Simulation summary

Ti2TaRu3 (Cmmm) / DFT-r2SCAN / atomic volume 14.9 A^3/atom
MnSiGe (Fmm2) / DFT (LDA) / atomic volume 12.1 A^3/atom
CuZn3Ga(100) surface (Cmcm), film thickness 6.4 Å / r2SCAN+D3(BJ)-ATM / computed bandgap energy 0.00 eV
Pd7Cu4In (P-1), neutral Pd-on-Cu antisite (next to 3 Cu and 9 Pd), 24-atom cell, from the pure elements / DFT-HSE06 (remark: doubtful: it includes the strain energy of another functional's geometry) / E_f 0.09 eV
PtPd5GeSi2 (Amm2) / DFT-r2SCAN / unit-cell parameter a 3.608 angstrom / b lattice parameter 11.04 angstrom / c-axis length 6.619 angstrom
In4AlPAs4(100) surface (I-4m2), film thickness 4.2 Å / PET-MAD-S 1.6 (machine-learned potential) / surface energy γ 0.54 J/m^2
LaYAgZn(110) surface (P4mm), film thickness 10.2 Å / WC / work function φ 2.55 eV
SnSi3Ge4 (Pm) / DFT-r2SCAN / unit-cell parameter a 6.981 angstrom / b lattice parameter 4.019 angstrom / c-axis length 13.33 angstrom